When the gas-phase ion-pair formation e⁻ + Ga(O)H → GaO⁺ + H⁻ + e⁻ is calculated with r2SCAN-D4//ωB97X-D3(BJ) (remark: not checked against measurements), the minimum energy thermochemically required for the reaction at 0 K is 12.22 eV.
When the gas-phase dissociative electron attachment e⁻ + SiH2(iBu) → SiH(iBu) + H⁻ is calculated with r2SCAN-D4//ωB97X-D3(BJ) (remark: not checked against measurements), the minimum energy thermochemically required for the reaction at 0 K is 2.44 eV.
We ran B2GP-PLYP-D3(BJ)//ωB97X-D3(BJ) on the gas-phase DEA reaction MoOClI + e⁻ → MoClI + O⁻ (remark: not checked against measurements) and found that its minimum energy thermochemically required for the reaction at 0 K is 5.50 eV.
When the Mg⁺ + O⁻ ion-pair channel in gas-phase electron–MgO collisions is calculated with CCSD(T)//ωB97X-D3(BJ) (remark: not checked against measurements), the minimum energy thermochemically required for the reaction at 0 K is 8.43 eV.